DFT results

* Bi2SbSe3 (space group No. 164), Pb incorporated on the Sb sublattice, 1 in every 4 substituted: PET-MAD-S 1.6 (machine-learned potential) substitution energy -1.19 eV